With r²SCAN, from the optical spectrum, we obtain for W2NiP3 in C2/m a Drude plasma energy ħω_p of 2.84 eV. With r²SCAN+D4, we obtain for PtNb₂Te₆(001) in C2/m, No. 12 a surface formation energy of 0.22 J/m^2. With DFT (r2SCAN), we obtain for Ti3Zn in Pm-3m a K0 of 108 GPa. Calculations on Ga₇Cu₂Rh in P4/mnc, No. 128 (compare: mixture) with DFT-PBEsol yield an Eg (PBEsol) of 0.00 eV. With DFT-PBEsol, we obtain for Th2Zn17-type Sm2Fe15Al2 in R-3m an average transport spin polarization P (phonon scattering only) of 46 %, a maximum spin polarization of the phonon-limited current over all directions of 50 %, a magnitude of the mean phonon-limited current spin polarization of 46 % and a lowest principal resistivity ρ_min at 300 K (phonon scattering only) of 85.93 μΩ cm. With HSEsol, we obtain for Al₂Ba₃As₄ in Pnma, No. 62 a calculated energy gap of 1.66 eV. Calculations on InSbSe in Pnma, No. 62 (temperature: 600, bands: hse06, carriers: holes, doping: 19) with AMSET without the carriers' screening of phonons (r²SCAN's bands fitted to HSE06's, with spin-orbit coupling) yield an AMSET thermopower at 600 K for 10¹⁹ cm⁻³ hole doping of 393 μV K⁻¹, an AMSET-calculated p-type power factor maximized over carrier concentration at 600 K of 8.3 μW/(cm K²), a maximum p-type power factor along the best axis at 600 K from AMSET of 11.1 μW/(cm K²), an AMSET p-type PF_best/PF_worst at 600 K and the optimal doping for the best axis of 2.4 and a peak p-type ZT at 600 K with an assumed lattice thermal conductivity of 0.39. With r²SCAN+rVV10, we obtain for CuBC₄N₄ in P-43m, No. 215 a static εr of 3.3. Calculations on LaNiB3O7 in Cmme with r²SCAN+U yield a mean atomic volume of 9.1 Å³/atom. With DFT (r2SCAN), we obtain for Ni₅Ho₂B₄(001) in C2/m, No. 12 (non-spin-polarized) a surface formation energy of 1.76 J/m^2. With DFT (r2SCAN), we obtain for Au₄Pd₄Mn in I4/mmm, No. 139 a mean atomic volume of 16.0 Å³/atom. With DFT (r2SCAN), we obtain for CdK₂O₂(211) in Pbcn, No. 60 a surface formation energy of 0.45 J/m^2. Calculations on BeCd₄Se₅ in I-4, No. 82 with DFT (r2SCAN) yield a r2SCAN Boltzmann-transport lattice thermal conductivity κl along the best-conducting direction at 300 K of 4.51 W/m·K. Calculations on the (110) surface of Ta8W in I4/mmm with r²SCAN+rVV10 yield a work function Φ of 4.94 eV. Calculations on Ga₃CdBa(112) in I-4m2, No. 119 with DFT (r2SCAN) yield a work function Φ of 3.57 eV. With r²SCAN, Reuss's bound at 300 K, we obtain for CuNiCoGe₂ in Pmma, No. 51 a r2SCAN Reuss-averaged bulk modulus at 300 K of 146.8 GPa. With DFT (r2SCAN), we obtain for ScZr3N4 in Pm-3m a root mean square Fermi velocity of 9.97 10⁵ m/s, an a-axis plasma energy ħω_p of 7.64 eV, a plasma frequency along the b axis of 7.64 eV and a plasma frequency along the c axis of 7.64 eV. With DFT (r2SCAN), we obtain for Cu₃La₄Sb₈(102) in I-42m, No. 121 a surface formation energy of 0.76 J/m^2. Calculations on InSb-I(311) with DFT (r2SCAN) yield a surface formation energy of 0.53 J/m^2. With r²SCAN+rVV10, we obtain for NbCs₄O₄(100) in I-4, No. 82 a work function Φ of 1.84 eV. Calculations on Sc₂GeTe₄ in C2/m, No. 12 (temperature: 300) with Boltzmann equation in the hybrid HSE06 yield a HSE06 lattice thermal conductivity κ_lat at 300 K, averaged over x, y and z of 1.08 W/m·K, a smallest principal value of the HSE06 BTE lattice thermal conductivity tensor at 300 K of 0.77 W/m·K, a κL anisotropy (max/min) at 300 K from the HSE06 phonon BTE of 1.88, an average fractional linewidth Γ/ω at T = 300 K from the HSE06 phonon BTE of 6.17 % and a κC/(κP + κC) at 300 K (phonon BTE, HSE06) of 18.71 %. With DFT (r2SCAN), we obtain for Co₃MnGe₂ in Pmma, No. 51 a shear modulus of 63 GPa and a modulus of elasticity of 167 GPa. Calculations on Zn₂Cu₄Dy(301) in I4/mmm, No. 139 with DFT (r2SCAN) yield a work function Φ of 3.92 eV. Calculations on Ge₃N₄ in P31c, No. 159 with the Wannier-Mott model (on r²SCAN's masses and permittivity) (remark: by the Wannier-Mott model) yield a calculated exciton binding energy included in the optical gap of 0.13 eV.